Computed values

BLYP predicts that B1 lanthanum phosphide (P = 2 GPa) (remark: without LO-TO splitting) has a highest zone-center phonon frequency of 155 cm⁻¹.
WC predicts that BAlP<sub>2</sub> (space group P-4m2, No. 115) has a calculated smallest direct gap of 0.604 eV.
GLLB-SC gives BeZnSeTe (space group R3m) (+3% uniaxial strain along [0001]) a calculated smallest direct gap of 2.233 eV.
SCAN predicts that zincblende cadmium sulphide (space group F-43m, No. 216) has a hole mass (harmonic mean over directions) of 0.335 m_e. Measurements on CdS (phase not stated) find a hole mass of 0.81 m_e (1.7 K, cyclotron resonance).
PET-OMAD-S (machine-learned potential) gives B1 indium nitride a shear modulus (Hill average) of 99.70 GPa, a Young's modulus (Hill average) of 250.7 GPa, an elastic constant C11 of 270.5 GPa, an elastic constant C12 of 122.7 GPa, an elastic constant C44 of 121.8 GPa and a highest zone-centre vibration of the computed cell of 489.7 cm⁻¹.
PBEsol predicts that ScAlN2 (space group P-4m2) (+1.5% biaxial strain in the (100) plane, other dimensions held) has a mean electron effective mass of 0.64 electron masses.
PBEsol predicts that InAl3As4 (space group R3m) has an elastic constant C13 of 36.61 GPa, an elastic constant C33 of 131.1 GPa, an elastic constant C44 of 31.00 GPa, a Poisson's ratio (Hill average) of 0.277, a Vickers hardness (empirical estimate) of 5.349 GPa and a longitudinal speed of sound in a polycrystal of 5.192 km/s.
PBE gives antiperovskite Ti3InC (space group Pm-3m) a density of states within about 0.2 eV of the Fermi level of 0.671 states/eV per atom.
rSCAN predicts that lead titanium selenide (PbTiSe<sub>3</sub>) (space group P4mm, No. 99) (remark: doubtful: it includes the strain energy of another functional's geometry) has a formation energy of -0.87 eV per atom.
PBEsol gives B<sub>2</sub>NP (space group P-4m2, No. 115) ([001] axis strained uniaxially by +1%) a bulk modulus of 226 GPa.
MACE-MPA-0 (machine-learned potential) gives TaSb2 (space group I4/mcm) a formation energy of -0.06 eV per atom.
PET-OMAD-S (machine-learned potential) predicts that MgGeN<sub>2</sub> (magnesium germanium nitride) (space group I-42d, No. 122) has a bulk modulus of 151 GPa.